Crystal  System  Theory  Remark  Result
Si(001)/NiSi2(001) heterointerface with Sb atoms occupying Si sites  1.69×10¹⁴ per cm²  HSE  an idealized interface; the same calculation in r2SCAN failed its lab check  segregation energy (from the interior of Si) -0.27 eV; segregation energy (from the interior of NiSi2) -1.15 eV; partition energy (inside NiSi2 less inside Si) 0.88 eV
P_Si at the Al(001)/Si(001) interface  0.42×10¹⁴ per cm²  r²SCAN  the contact is strongly strained; the reference site may not be converged; an idealized interface; this method failed its lab check  segregation energy (from the interior of Si) -1.21 eV